DFT results

SrCa5Pt3Li3 (Cm, no. 8), at 2 GPa by r²SCAN → maximum distance from Li to its first-shell neighbors 2.450 angstrom, volume strain εV -7.267 %
Li2NiBr5 (Cm), -0.8% biaxial strain in the (010) plane by PBEsol → maximum distance from Li to its first-shell neighbors 2.699 angstrom, strain perpendicular to the (010) plane 1.129 %